| crystal | symmetry | case | theory | theoretical smallest direct gap [eV] | energy relative to the unstrained cell [meV/atom] | mean in-plane stress, positive in tension [GPa] |
|---|---|---|---|---|---|---|
| aluminium orthophosphate | P21 | +1.2% biaxial strain parallel to (001) | HSE | 7.316 | 0.426 | 0.530 |